formula & symmetry & system & theory & remark & result \\
\hline
Pd2NiGe4 & R-3m & (10-11) surface, 9.9 Å film & DFT (PBEsol) & - & calculated band-gap energy 0.00 eV \\
Hf$_4$FePt & P4/mcc, tetragonal & - & DFT (PBEsol) & - & lowest zone-centre optic mode frequency (negative when imaginary) 68.01 cm⁻¹ \\
NiWO$_4$ (nickel tungsten oxide) & P2/c, monoclinic & platinum-on-nickel substitution, 1 of 4 replaced & vdW-DF & doubtful: the moment doesn't fit the electron count, so bands are partly filled on this k-mesh & calculated HOMO-LUMO gap 0.000 eV \\
NaBaGaF6 & P312 & neutral Ga interstitial, 27-atom cell & HSE06 hybrid DFT & - & calculated largest gap near E$_F$ 2.586 eV; calculated HOMO-LUMO gap 1.783 eV; total magnetization of the cell 1 Bohr magnetons; max. atomic spin moment m$_s$ 0.138 Bohr magnetons \\
Ba$_2$AgSi & R3m, rhombohedral & - & MACE-MPA-0 (machine-learned potential) & without LO-TO splitting & highest-frequency Γ mode without LO–TO splitting 182 cm⁻¹ \\
In$_5$P$_2$AsSb$_2$ & Cm, monoclinic & neutral interstitial hydrogen, 30-atom supercell, elemental reference states & PET-OMAD-S (machine-learned potential) & - & defect formation enthalpy ΔH$_f$ 0.61 eV \\
Sr$_4$RuO$_6$ & R-3c, rhombohedral & - & optB88-vdW & - & magnetic moment 0.18 μ_B/atom \\
Ti$_5$Pd$_6$Al & Immm, orthorhombic & - & PET-OMat-S (machine-learned potential) & - & Debye temperature (elastic) 291.4 K \\
GdNbO4 & I41/a & - & r2SCAN meta-GGA & - & max. atomic spin moment m$_s$ 6.939 Bohr magnetons \\
ZrTi3V2C6 & C2/m & Pb substituting for V, 1 in 6 & DFT (PBEsol) & - & density of states within about 0.4 eV of the Fermi energy 0.329 states/eV per atom \\
Zr$_3$Ti$_2$Pt$_3$ & P6$_3$/mcm, hexagonal & neutral zirconium self-interstitial, 32-atom supercell, elemental reference states & DFT-LDA & doubtful: it includes the strain energy of another functional's geometry & defect formation enthalpy ΔH$_f$ 1.54 eV \\
In4PAsSb2 & Amm2 & - & r2SCAN meta-GGA & - & Hill shear modulus 25.42 GPa; Young's modulus (Voigt–Reuss–Hill average) 65.36 GPa; Voigt-Reuss-Hill Poisson ratio ν$_{VRH}$ 0.286; H$_V$ (empirical estimate) 3.838 GPa; v$_L$ (polycrystal) 3.959 km s⁻¹; transverse wave speed c$_T$ in a polycrystalline solid 2.168 km s⁻¹ \\
Cu$_2$AlTeSe$_2$ & Cmc2$_1$, orthorhombic & (100)-oriented surface, d$_{slab}$ = 11.8 Å & HSE06 hybrid DFT & - & density of states within about 0.2 eV of the Fermi energy 0.461 states/eV per atom \\
SrNbNO$_2$ & I4cm, tetragonal & (100)-oriented surface, d$_{slab}$ = 8.3 Å & r2SCAN meta-GGA & - & E$_{vac}$ − E$_{VBM}$ 5.07 eV \\
TiPdIn & P-62m, hexagonal & - & SevenNet-l3i5 (machine-learned potential) & without LO-TO splitting & highest-frequency Γ mode without LO–TO splitting 211 cm⁻¹ \\
Ni$_4$Zn$_3$Ge & Fmmm, orthorhombic & - & r2SCAN meta-GGA & - & average volume per atom 11.7 Å³/atom \\